Calculated properties

With r2SCAN+rVV10, we obtain for the Ni_3 cluster on H-terminated 4H-SiC(0001) (one H per top-layer Si atom) (lowest-energy isomer located, incl. any surface reaction) (remark: it reacts with the surface, and a lower structure may well be missing) a d_min(Ni-Ni) in the cluster of 2.53 Å, a nearest-neighbor distance to a surface H atom of 1.57 Å, a Σq_Bader over the cluster atoms of 0.11 e, a cluster net spin magnetic moment from Hirshfeld analysis of 0.0 μB and a binding energy of the cluster to the surface, relative to the free cluster in the same frozen geometry (positive if bound) of 6.41 eV.